Computed values

| compound | method | remark | hafnium-carbon distance in the activated complex (bond being broken) [Å] | magnitude of the imaginary frequency at the transition state in the rigid-slab approximation [cm^-1] | net Bader charge of the adsorbate at the transition state [e] | ZPE difference between transition state and initial state [eV] |
|---|---|---|---|---|---|---|
| reaction Hf(MeCp)N* → HfN* + (MeCp)* on Hf/N-terminated HfN(100) | rev-vdW-DF2 | DFT didn't follow the whole path | 3.77 | 13 | -1.09 | -0.03 |